Calculated properties

ωB97M-V/C-PCM//B3LYP-D4 run on the aqueous cleavage of the Si-N bond of SiF3-NHSiF3 (a cluster model of silicon nitride) by OH⁻, 3 further explicit waters, etchant at 1 mol/L, associative path (remark: this method missed its lab check; in ωB97M-V/SMD it lies below a neighboring minimum, so is no barrier from that side) finished: G(TS2) − ΣG(isolated reactants) for the Si–O bond-forming step at 25 °C = -73.1 kJ/mol